First-principles data

Q: What does EV93 give for a neutral O vacancy defect (v_O) (next to 1 Mn and 1 Ti) in trigonal Ba3Ti2MnO9 in P-3m1, trigonal (simulation box of 30 atoms)?
A: The total magnetic moment per cell is 8.001 μB and the maximum site-projected spin moment is 3.554 μB.

Task: estimate the DFT (LDA) result for S-site Sb (Sb_S) (next to 1 Pt and 2 Zr) in monoclinic ZrPt2S2Se4 in Cm, monoclinic (8.33% Sb-doped) (remark: doubtful).
Answer: total magnetic moment per cell 0.004 μB and maximum site-projected spin moment 0.002 μB

Q: What does DFT-PBEsol give for N substituting for O in Ba2LaTaO6 in R-3 (1 in 18)?
A: The total magnetic moment per cell is 1 μB and the maximum site-projected spin moment is 0.614 μB.

Task: estimate the hybrid DFT (HSE06) result for V substituting for Ge in half-Heusler TiPtGe in F-43m (25% V) (remark: doubtful).
Answer: total magnetic moment per cell 2.999 μB

Q: What does SCAN give for Ge-site Bi (Bi_Ge) in orthorhombic MgGeN2 in Pna2_1, orthorhombic (1 out of 8)?
A: The total magnetic moment per cell is 1 μB and the maximum site-projected spin moment is 0.227 μB.

Task: estimate the DFT (r2SCAN) result for Si-site Ag (Ag_Si) in cubic SiC2N4 in Pn-3m, cubic (1 out of 4).
Answer: total magnetic moment per cell 1 μB and maximum site-projected spin moment 0.081 μB

Task: estimate the hybrid DFT (HSE06) result for a neutral In vacancy defect (v_In) (site 5 of 5) in trigonal ScIn5N6 in P3m1, trigonal (simulation box of 36 atoms).
Answer: total magnetic moment per cell 3 μB and maximum site-projected spin moment 0.560 μB

Q: What does DFT-PBEsol give for Mg-site Ni (Ni_Mg) in trirutile-type MgTa2O6 (1 out of 4)?
A: The total magnetic moment per cell is 2 μB and the maximum site-projected spin moment is 1.560 μB.

Task: estimate the PBEsol+SOC result for Cd substituting for Si in α-cristobalite SiO2 in P41212 (1 in 8).
Answer: total magnetic moment per cell 2 μB, maximum site-projected spin moment 0.401 μB and highest atom-resolved orbital moment mL in absolute value 0.017 μB